Calculated properties

Q: What does r2SCAN+rVV10 give for monoclinic K$_{2}$CdBiH (P2$_{1}$/m, no. 11)?
A: The electron effective mass along [010] is 0.10 m0, the effective mass of conduction electrons along a direction inclined 20° to the reciprocal lattice vector a* is 0.55 m0 and the electron m* at 20° relative to the c axis is 2.7 m0.

Task: estimate the r²SCAN result for tetragonal LiCaMnH$_{8}$ (I$\bar{4}$, no. 82).
Answer: m$_{e}$* in the ab plane 1.8 m0 and conduction-band effective mass along c 1.2 m0

Task: estimate the r²SCAN result for triclinic Cd$_{2}$P$_{2}$O$_{7}$·2H$_{2}$O (P$\bar{1}$, no. 2).
Answer: effective mass of conduction electrons along a direction inclined 7° to the reciprocal lattice vector a* 0.46 m0, electron effective mass along a direction 9° from [011] 0.47 m0 and electron effective mass along a direction 12° from [01$\bar{1}$] 0.50 m0

Task: estimate the r²SCAN result for monoclinic LiYMg$_{2}$S$_{4}$ (P2/m, no. 10).
Answer: electron effective mass along [010] 0.34 m0, [101]-direction electron mass 0.39 m0 and [10$\bar{1}$]-direction electron mass 5.2 m0